First-principles data

Crystal & Symmetry & Case & Theory & Electronic density of states near the Fermi level (within about 0.4 eV) [states/eV per atom] \\
\hline
MgCoNi2C & P4/mmm & neutral Ni vacancy, 30-atom cell & LDA & 0.611 \\